Calculated properties

compound  space group  functional  relative energy vs. the Pmc21 polymorph [meV/atom]
barium ruthenium nitride (BaRuN3)  C2/m, no. 12  r2SCAN meta-GGA  21.52